compound, system, theory, remark, isotropic ¹⁷O hyperfine coupling a [MHz], axial ¹⁷O hyperfine coupling b (A∥ = a + 2b) [MHz], quadrupole coupling eQVzz/h of ¹⁷O [MHz], field-gradient asymmetry η, net spin on the atom (in its Voronoi cell) [electrons], net s spin on the atom (in its PAW sphere) [electrons]
ferroelectric orthorhombic HfO2, "La replacing Hf (LaHf), charge +1, spin 1, about C1 symmetry, nucleus: O with 3 Hf at 2.13 to 2.24 Å and 1 O at 2.29 Å, with the most spin", HSE06, "a lower, rearranged state exists; the defect's images may have set the spin's place; the electron may be partly the host's own", -28.3, -46.0, -8.97, 0.07, 0.579, 0.011